NiPdO3 in R-3, start: r²SCAN
functional: spin-polarised G0W0 from r2SCAN (with r2SCAN+U's spin-orbit coupling added)
r2SCAN+G0W0 band gap with SOC: 1.99 eV
CBM exchange splitting Δex (G₀W₀/r²SCAN + SOC): 0.00 eV
position of the lowest empty d state relative to the CBM from r²SCAN-based G₀W₀ with spin-orbit coupling: 0.00 eV

KFeSiO₄ in P6₃, start: r²SCAN
functional: spin-polarised G0W0 from r2SCAN (with r2SCAN+U's spin-orbit coupling added)
r2SCAN+G0W0 band gap with SOC: 5.27 eV
CBM exchange splitting Δex (G₀W₀/r²SCAN + SOC): 0.00 eV
position of the lowest empty d state relative to the CBM from r²SCAN-based G₀W₀ with spin-orbit coupling: 0.00 eV